Computed values

compound & symmetry & functional & result \\
\hline
orthorhombic ScCdSn & Cmmm, No. 65 & r2SCAN & reflectance at 450 nm 56 %; reflectance at 550 nm 60 %; reflectance at 633 nm 60 %; reflectance at 650 nm 61 % \\
Mn2Pd3Ge & C2/m & r2SCAN & free-carrier plasma frequency 2.64 eV; root mean square (RMS) electron velocity on the Fermi surface 2.93 ×10⁵ m/s; interconnect figure of merit ρλ 22.4 ×10⁻¹⁶ Ω m²; minimum unscreened plasma frequency 2.09 eV; maximum plasma energy ħω_p 3.00 eV; resistivity–mean free path product along the best axis 17.5 ×10⁻¹⁶ Ω m² \\
hexagonal BaSb & P$\bar{6}$m2, No. 187 & r2SCAN+rVV10 & bulk/shear modulus ratio 1.85; longitudinal speed of sound 3.20 km/s; S-wave velocity V$_{S}$ 1.79 km/s; average speed of sound 2.00 km/s; Debye temperature 170 K; theoretical minimum κ$_{L}$ 0.31 W/mK \\
K3MoCl6 & P21/c & r2SCAN+U+rVV10 & bulk/shear modulus ratio 2.11; longitudinal speed of sound 3.73 km/s; S-wave velocity V$_{S}$ 2.01 km/s; average speed of sound 2.24 km/s; Debye temperature 223 K; theoretical minimum κ$_{L}$ 0.48 W/mK \\
Li6Sr3Ta2O11 & Pmma & r2SCAN & ΔH$_{f}$ -2.8 eV/atom \\
monoclinic SrMgIn & C2/m, No. 12 & r2SCAN & CIELAB lightness 81; color coordinate a* 2; CIELAB b* (+ yellow, − blue) 0.00; chroma (C*$_{ab}$) 2 \\
rhombohedral PdSe & R3m, No. 160 & r2SCAN & per-atom electron population of the occupied Pd(4d) states 9.0; occupied Pd 4d band center relative to the Fermi level -3.34 eV; per-atom electron population of the occupied Se(4p) states 4.3; occupied Se 4p band center relative to the Fermi level -4.12 eV \\
tetragonal YFeCoP$_{2}$ & I$\bar{4}$m2, No. 119 & r2SCAN & maximum sphere-projected spin moment 1.53 μB \\
triclinic Lu$_{2}$MgWO$_{6}$ & P1, No. 1 & r2SCAN+U & E$_{hull}$ 152 meV atom⁻¹; calculated density 9.19 g/cm3 \\
CrMnFeGe & Imm2 & r2SCAN & nearest-neighbour Cr–Mn distance 2.54 Å; nearest-neighbour Fe–Ge distance 2.62 Å \\
monoclinic YAu$_{6}$Sn & C2/m, No. 12 & r2SCAN & free-carrier plasma frequency 4.20 eV; root mean square (RMS) electron velocity on the Fermi surface 7.41 ×10⁵ m/s; interconnect figure of merit ρλ 22.0 ×10⁻¹⁶ Ω m²; minimum unscreened plasma frequency 3.69 eV; maximum plasma energy ħω_p 4.44 eV; resistivity–mean free path product along the best axis 19.8 ×10⁻¹⁶ Ω m² \\
LaBiS3 & P21/m & r2SCAN+rVV10 & per-atom electron population of the occupied La(5d) states 1.7; per-atom electron population of the occupied La(4f) states 0.2; La 4f-band center vs. VBM (occupied states) -1.71 eV; per-atom electron population of the occupied Bi(6s) states 2.0; Bi 6s-band center vs. VBM (occupied states) -9.99 eV; per-atom electron population of the occupied Bi(6p) states 2.1 \\
K3PaSe8 & I-42m & r2SCAN+rVV10 shifted to the HSE06 gap & calculated blueshift of the absorption onset from the bandgap 0.12 eV; photon energy hν at the 10 per micron onset of direct absorption 2.38 eV; α$_{dir}$(589 nm) 0.00 per μm; ideal PCE at 0.5 μm absorber thickness (direct transitions only) 17.2 % \\
orthorhombic NiPdPt$_{2}$O$_{6}$ & Cmmm, No. 65 & r2SCAN+U & bulk elastic modulus 218 GPa \\
monoclinic C$_{16}$H$_{14}$INO & P2$_{1}$, No. 4 & r2SCAN+SOC & r²SCAN bandgap including SOC 3.39 eV \\
tetragonal Y$_{2}$ScAlO & P4/mmm, No. 123 & r2SCAN & Y 4d PDOS at E$_{F}$ (states/eV/Y atom) 1.00; Sc 3d PDOS at E$_{F}$ (states/eV/Sc atom) 1.09; Al 3p PDOS at E$_{F}$ (states/eV/Al atom) 0.10; O 2p PDOS at E$_{F}$ (states/eV/O atom) 0.060 \\